Calculated properties

We ran PET-OMat-S (machine-learned potential) on the Ag_Pd^{×} defect in AgPdZr (P63/mmc) (36-atom cell, μ_i = μ_i(pure element)) (remark: doubtful: the cell's symmetry or starting geometry may have kept it from a lower structure) and found that its defect formation energy is 1.26 eV.
When the V_P^{×} defect in Sc4PS4 (I4/m) (36-atom cell, μ_i = μ_i(pure element)) is calculated with HSE (remark: doubtful: it includes the strain energy of another functional's geometry), the defect formation energy is 3.39 eV.
When the Xe_i^{×} defect in PdSrGe3 (I4mm) (25-atom cell, μ_i = μ_i(pure element)) is calculated with SevenNet-l3i5 (machine-learned potential), the defect formation energy is 4.84 eV.
When the H_i^{×} defect in Bi3Ca4Ba2F2 (I4/mmm) (33-atom cell, μ_i = μ_i(pure element)) is calculated with r²SCAN, the defect formation energy is -1.12 eV.
When the Ti_Cr^{×} defect in CrTiN (P4/nmm) (24-atom cell, μ_i = μ_i(pure element)) is calculated with GGA-PBEsol, the defect formation energy is -0.11 eV.
We ran MACE-MPA-0 (machine-learned potential) on the Ti_Si^{×} defect in Ti4SiN2 (Cmcm) (42-atom cell, μ_i = μ_i(pure element)) and found that its defect formation energy is 2.84 eV.
When the In_i^{×} defect in InAgLi2Cl6 (R3) (30-atom cell, μ_i = μ_i(pure element)) is calculated with r²SCAN, the defect formation energy is 1.60 eV.
When the V_Mg^{×} defect in ordered Mg0.5Zn0.5La (Fm-3m) (32-atom cell, μ_i = μ_i(pure element)) is calculated with HSE (remark: doubtful: it includes the strain energy of another functional's geometry), the defect formation energy is 0.74 eV.
When a neutral Si vacancy (site 2 of 3) in Ge3Si3C2 (Pmm2) (32-atom cell, from the pure elements) is calculated with BLYP (remark: doubtful: it includes the strain energy of another functional's geometry), the defect formation energy is -0.47 eV.
We ran HSE on the Te_Pb^{×} defect (site 2 of 3) in Pb3MgSe2Te2 (R3m) (32-atom cell, μ_i = μ_i(pure element)) (remark: doubtful: it includes the strain energy of another functional's geometry) and found that its defect formation energy is 2.09 eV.
We ran BEEF-vdW on the V_Ag^{×} defect (next to 4 Ag and 8 Pt) in Ag3Pt5 (Cmmm) (supercell size: 32 atoms, chemical potential limit: Pt-rich) (remark: doubtful: it includes the strain energy of another functional's geometry) and found that its defect formation energy is 0.67 eV.
When the V_N^{×} defect (site 4 of 5) in Al2GaSc2N5 (R3m) (40-atom cell, μ_i = μ_i(pure element)) is calculated with HSE (remark: doubtful: it includes the strain energy of another functional's geometry), the defect formation energy is 4.50 eV.
We ran mBEEF on the Cu_i^{×} defect in Ga3P2As (Cc) (36-atom cell, μ_i = μ_i(pure element)) (remark: doubtful: it includes the strain energy of another functional's geometry) and found that its defect formation energy is 2.43 eV.
When the Nb_V^{×} defect in VNbTa2N4 (Pmm2) (32-atom cell, μ_i = μ_i(pure element)) is calculated with LDA (remark: doubtful: it includes the strain energy of another functional's geometry), the defect formation energy is -0.45 eV.
We ran GGA-PBEsol on a neutral H interstitial in Cr3B2 (P4/mbm) (30-atom cell, B-rich) and found that its defect formation energy is 0.57 eV.
When the Hf_i^{×} defect in ordered HfSe0.5Te1.5 (P-3m1) (36-atom cell, μ_i = μ_i(pure element)) is calculated with r2SCAN+D3(BJ), the defect formation energy is -0.25 eV.